Calculated properties

## V2Mn3CoSi2 [R3m, #160]
DFT (PBEsol) results
second-order elastic constant C44: 146.5 GPa
νH: 0.270
longitudinal sound velocity vl (polycrystalline): 7.993 km s⁻¹
transverse elastic wave velocity in the polycrystal: 4.488 km s⁻¹
Debye temperature (elastic): 671.5 K

## TiAgNiGa [F-43m, #216]
DFT (r2SCAN) results
second-order elastic constant C44: 67.61 GPa
νH: 0.421

## BaCuTeO6 [P312, #149]
MACE-MPA-0 (machine-learned potential) results
second-order elastic constant C44: 25.69 GPa
νH: 0.326
longitudinal sound velocity vl (polycrystalline): 4.876 km s⁻¹
transverse elastic wave velocity in the polycrystal: 2.478 km s⁻¹
Debye temperature (elastic): 332.7 K

## ordered Au2Te0.5Se2.5 [I4/m, #87]
MACE-MPA-0 (machine-learned potential) results
second-order elastic constant C44: 16.12 GPa
νH: 0.367
longitudinal sound velocity vl (polycrystalline): 3.415 km s⁻¹
transverse elastic wave velocity in the polycrystal: 1.566 km s⁻¹
Debye temperature (elastic): 187.3 K

## WPd8 [I4/mmm, #139]
GFN1-xTB (tight binding) results
second-order elastic constant C44: 58.29 GPa
νH: 0.364
longitudinal sound velocity vl (polycrystalline): 4.234 km s⁻¹
transverse elastic wave velocity in the polycrystal: 1.956 km s⁻¹
Debye temperature (elastic): 261.7 K

## In4Al3P4Sb3 [R3m, #160]
PET-OMAD-S (machine-learned potential) results
second-order elastic constant C44: 22.84 GPa
νH: 0.302
Vickers hardness HV from an empirical formula: 3.970 GPa
longitudinal sound velocity vl (polycrystalline): 4.507 km s⁻¹
transverse elastic wave velocity in the polycrystal: 2.401 km s⁻¹
Debye temperature (elastic): 267.0 K

## CoAuSn2 [P-3m1, #164]
PET-OMat-S (machine-learned potential) results
second-order elastic constant C44: 47.58 GPa
νH: 0.325
longitudinal sound velocity vl (polycrystalline): 3.736 km s⁻¹
transverse elastic wave velocity in the polycrystal: 1.901 km s⁻¹
Debye temperature (elastic): 234.2 K

## NbW6Mo [P4/mmm]
SevenNet-l3i5 (machine-learned potential) results
second-order elastic constant C44: 75.41 GPa
νH: 0.373
longitudinal sound velocity vl (polycrystalline): 4.773 km s⁻¹
transverse elastic wave velocity in the polycrystal: 2.146 km s⁻¹
Debye temperature (elastic): 283.5 K

## Ti3Sn [Pm-3m, #221]
DFT (PBEsol) results
second-order elastic constant C44: 92.32 GPa
νH: 0.364

## PtZr3S6Se2 [R-3m, #166]
DFT (PBEsol) results
second-order elastic constant C44: 18.23 GPa
νH: 0.265
longitudinal sound velocity vl (polycrystalline): 3.743 km s⁻¹
transverse elastic wave velocity in the polycrystal: 2.116 km s⁻¹
Debye temperature (elastic): 249.2 K

## Cd2Hg2SeTe3 [P3m1, #156]
Stillinger-Weber (force field) results
second-order elastic constant C44: 16.21 GPa
νH: 0.321
longitudinal sound velocity vl (polycrystalline): 3.135 km s⁻¹
transverse elastic wave velocity in the polycrystal: 1.609 km s⁻¹
Debye temperature (elastic): 168.3 K

## In2Ga5N7 [R3m, #160]
MACE-MPA-0 (machine-learned potential) results
second-order elastic constant C44: 54.05 GPa
νH: 0.277
Vickers hardness HV from an empirical formula: 10.85 GPa
longitudinal sound velocity vl (polycrystalline): 6.109 km s⁻¹
transverse elastic wave velocity in the polycrystal: 3.396 km s⁻¹
Debye temperature (elastic): 480.4 K